{"formula": "one adsorbed Pt atom on an Zn(0001) substrate", "xc": "r2SCAN+rVV10", "remark": "the adatom is metastable, as it's lower once it enters or rearranges the surface", "d_min(adatom–Zn) at the lowest-energy adsorption site [angstrom]": 2.38, "adatom z coordinate at its ground-state site, with the clean surface's topmost atom at z = 0 [angstrom]": 1.62, "QTAIM (Bader) charge at the minimum-energy site [e]": -0.76, "absolute value of the Hirshfeld-projected spin moment on the adatom, most stable site [μB]": 0.00}